CaMo (No. 63) | r²SCAN | mass per unit volume: 3.88 g/cm^3 | decomposition energy (negative if stable): 68 meV atom⁻¹ | cohesive energy of the solid: 3.79 eV per atom | DOS(E_F): 0.59 per eV per atom